First-principles data

When an O atom (bonded to 3 In and 1 Zn; 2.66 Å from the defect) at an O vacancy holding one H (charge +1; as H on metal; the missing O was bonded to 4 In; nearest metals In at 2.1 Å, In at 2.3 Å, In at 2.3 Å, In at 2.5 Å and In at 3.1 Å) in amorphous In-Ga-Zn oxide (In:Ga:Zn = 3:1:1) is calculated with r2SCAN (remark: such values missed their lab check; a learned potential made the glass), the C_Q(¹⁷O) is -1.23 MHz and the quadrupolar asymmetry parameter ηQ is 0.17. We ran RPBE on r²SCAN geometries on one impact of a neutral 75 eV Ar atom on adsorbate-free Ru(0001) (incident perpendicular to a 0 K slab, targeted 0.1 Å from the uppermost Ru atom, undeflected path passing 0.10 Å from a top Ru atom and 1.48 Å from one 2.0 Å below the top) (remark: not checked against measurements; not converged with the k-mesh; one trajectory, not a mean) and found that its reaction energy for initial slab + free projectile → relaxed slab + outgoing species at rest is 5.43 eV. When a substrate-free layer, 1.78 nm thick, parallel to the (10-10) plane of ditantalum nitride (Ta2N) (space group P-3m1) (atomic layers: 20, termination: Ta on both faces, as-cut spacing to next Ta layer: 0.89 Å) is calculated with PBEsol + non-self-consistent spin-orbit coupling on rescaled r²SCAN geometries (remark: functionals differ widely on its moments), the DOS at EF is 0.569 states/(eV atom). When a C atom (bonded to 3 H and C) of intact adsorbed EtSH on (0001) surface of AlN with three fluorine atoms for every four outermost aluminum atoms (surface coverage 1.00 nm⁻²) is calculated with PBEsol ΔSCF on r²SCAN+rVV10 geometries (remark: not checked against measurements; the slab has an unscreened polarization field; a bond of the surface opens), the C 1s BE shift referenced to C with 3 H and one C as bonded neighbours in ethanethiol vapour is 0.45 eV.